Simulation summary

Compound & Symmetry & Theory & Remark & Result \\
\hline
Mn3Si5 & P-4n2 & r2SCAN meta-GGA & - & mean Bader charge (Mn) -0.13 e; mean Bader charge (Si) 0.08 e \\
monoclinic Ca2Ir2ZnGa3 & Cm, monoclinic & r2SCAN meta-GGA & - & mean Bader basin volume (Ca) 13.8 Å³; mean Bader basin volume (Ir) 26.2 Å³; mean Bader basin volume (Zn) 18.0 Å³; mean Bader basin volume (Ga) 18.7 Å³ \\
tetragonal Sc4HfRu5 & P4/mmm, tetragonal & r2SCAN meta-GGA & - & theoretical band gap 0.00 eV \\
monoclinic AgFe(SeO4)2 & C2/m, monoclinic & r2SCAN+U & - & gap slope with pressure 8.4 meV/GPa; theoretical gap slope with log volume -0.27 eV; theoretical least direct gap slope with log volume -0.23 eV; log moment slope with log volume 0.00; hydrostatic bulk modulus 31.7 GPa \\
La7Ru2Ge2 & Imm2 & r2SCAN meta-GGA & - & mean Bader charge (La) 1.06 e; mean Bader charge (Ru) -1.87 e; mean Bader charge (Ge) -1.85 e \\
rhombohedral K3Ho3PaS8 & R-3m, rhombohedral & HSE06 hybrid DFT & 4f levels left out & theoretical least direct gap 1.85 eV \\
monoclinic Fe4CoNi & C2/m, monoclinic & r2SCAN meta-GGA & - & log moment slope with log volume 0.40; hydrostatic bulk modulus 190 GPa \\
orthorhombic Hg2PCl & Pmma, orthorhombic & r2SCAN+rVV10 & - & nearest neighbours (Hg–P) 2.41 Å; nearest neighbours (Hg–Cl) 2.65 Å \\
monoclinic La2O(CN2)2 & C2/c, monoclinic & r2SCAN meta-GGA & - & field gradient Vzz (O) -0.98 ×10²¹ V/m²; field gradient's asymmetry (O) 0.15; quadrupole coupling size (O) 0.609 MHz; highest NQR line (O) 0.182 MHz \\
monoclinic Na2AgUSe4 & P2/m, monoclinic & r2SCAN+rVV10 & - & resistivity times mean free path along worst axis 544 ×10⁻¹⁶ Ω m² \\
orthorhombic BaYbCdSb2 & Cmc2_1, orthorhombic & r2SCAN+rVV10 & - & elastic constant (C44) 17.4 GPa; elastic constant (C55) 26.9 GPa; elastic constant (C66) 39.0 GPa \\
Ag2Au4Sb & I4/mmm & r2SCAN meta-GGA & - & resistivity times mean free path along worst axis 14.1 ×10⁻¹⁶ Ω m² \\
monoclinic ScInF4 & C2/c, monoclinic & r2SCAN meta-GGA & - & electrons per atom (filled shells, F 2p) 5.6; band centre from the valence band top (filled shells, F 2p) -5.25 eV \\
monoclinic Rb2NiIO6 & C2/m, monoclinic & r2SCAN meta-GGA & - & mean Bader basin volume (Rb) 26.3 Å³; mean Bader basin volume (Ni) 8.3 Å³; mean Bader basin volume (I) 8.8 Å³; mean Bader basin volume (O) 16.1 Å³ \\
tetragonal La2Ir3AuAs4 & P-4m2, tetragonal & r2SCAN meta-GGA & - & magnetisation 0.011 T; spin polarisation at Fermi level -14 % \\
tetragonal TiVCrFe & P4mm, tetragonal & r2SCAN meta-GGA & - & wavelength (dip in reflectance) 530 nm; reflectance (dip in reflectance) 52 % \\